Crystal; System; Theory; Remark; Result
amorphous In-Zn oxide (In:Zn = 1:3); "Zn atom (bonded to 4 O; 3.98 Å from the defect) at interstitial H (charge -1; as H on metal; nearest metals Zn at 1.6 Å, Zn at 1.8 Å, Zn at 1.8 Å, Zn at 2.5 Å and Zn at 3.3 Å)"; r2SCAN; "not checked against measurements; a learned potential made the glass; usually not the lowest form at this charge; without the cell's charged background, about 0.2 eV higher per unit of positive charge; with the core hole its sign may differ"; "initial-state Zn 1s core-level binding energy shift relative to the Zn average in the defect-free film 0.13 eV; ΔE_B(Zn 1s, initial state) with respect to the same site in the defect-free cell 0.03 eV"
hexagonal lanthana; N_O, charge 0, spin 1/2, on the O site with 6 La at a mean 2.73 Å, about D3d symmetry, nucleus: La with 7 O at 2.36 to 2.74 Å, 4.78 Å from the atom with the most spin, mean of 6 alike; PBEsol on HSE06 geometries; the isotropic part lacks core polarization; "¹³⁹La Fermi contact hyperfine coupling 0.50 MHz; b(¹³⁹La) (A∥ = a_iso + 2b) 0.37 MHz"
InN(0001) with adsorbed H; reaction GaCH3(g) → GaCH3* (adsorption of a growth species), H coverage of 3/4 monolayer, surface supercell of 1.30 nm²; HSE06-D3(BJ)//r²SCAN+rVV10; not checked against measurements; ΔE_ads (negative when energetically favorable) -2.57 eV
non-crystalline In–Ga–Zn oxide with [In]:[Ga]:[Zn] = 1:3:6; "Zn atom (bonded to 5 O; 3.29 Å from the defect) at an O vacancy holding one H (charge +1; as H on metal; the missing O was bonded to 1 Ga and 3 Zn; nearest metals Zn at 1.8 Å, Zn at 1.9 Å, Zn at 2.3 Å, Ga at 2.8 Å and Zn at 3.3 Å)"; LAK on r²SCAN geometries; "such values missed their lab check; a learned potential made the glass"; ⁶⁷Zn C_Q 14.2 MHz